DFT results

Bi2 S2 Se1 (Pnma, No. 62) by HSE06 hybrid DFT (remark: doubtful: it includes the strain energy of another functional's geometry) => energy of mixing from Bi2Se3 and Bi2S3 in the Pnma structure 13.29 meV/atom